PET-OMat-S (machine-learned potential) predicts that mercury at the aluminum position (Hg_Al) (site 2 of 2) in Al2 As2 In3 Sb3 [Cm, No. 8] (1/6 substitution) has a substitution energy E_sub of 0.62 eV.
PBEsol+DMFT gives a neutral cobalt vacancy (V_Co) in B1 Co2 Ru1 Zr1 [P4/mmm, No. 123] (30-site supercell) a largest local d moment surviving at long times in the paramagnet of 0.356 Bohr magnetons and a largest instantaneous d-electron local moment of 1.489 Bohr magnetons.